Within r2SCAN+rVV10, a shorted capacitor of wurtzite Ga0.67Sc0.33N (0001) between Al-ended IrAl(001) electrodes (8 cation planes thick, ordered alloy with zigzag chains of the rarer cation, CsCl-type IrAl strained to fit the film, abrupt single-domain model, planes counted from the interface that the polarization points away from) (remark: not checked against measurements) is found to have an out-of-plane polar off-centering of cations relative to anions in cation plane 1 of 0.65 Å, an out-of-plane polar off-centering of cations relative to anions in cation plane 2 of 0.62 Å, an out-of-plane polar off-centering of cations relative to anions in cation plane 3 of 0.61 Å, an out-of-plane polar off-centering of cations relative to anions in cation plane 4 of 0.61 Å, an out-of-plane polar off-centering of cations relative to anions in cation plane 5 of 0.61 Å and an out-of-plane polar off-centering of cations relative to anions in cation plane 6 of 0.62 Å.